Calculated properties

Formula; Symmetry; Functional; Result; experiment
CsIBr; I4/mmm; r²SCAN+rVV10; ΔHf -1.36 eV per atom; -
C₂N₄S₂; C2/m; r²SCAN+D4; average volume per atom 15.8 Å³/atom; -
CrF3; R-3c; PBE; "density 3.61 g/cm³; formation energy with respect to competing phases -150 meV/atom; cohesive energy of the solid 4.55 eV per atom"; density 3.8 g/cm³ (rhombohedral), cohesive energy 4.35 eV per atom (heats of formation)
Rb₁₀Cd₂O₇; R3̄; r2SCAN; average volume per atom 25.8 Å³/atom; -
FrRa₂SbBr₂; P6₃/mmc; r²SCAN+rVV10; ΔHf -1.76 eV per atom; -
CoFe2Se4; Pban; r2SCAN; ΔHf -0.35 eV per atom; -
Tm₅Ag₁₂In₃; R3̄m; PBE; ΔHf -0.30 eV per atom; -
Ru₂CrGe; Fm3̄m; PBE; ΔHf -0.21 eV per atom; -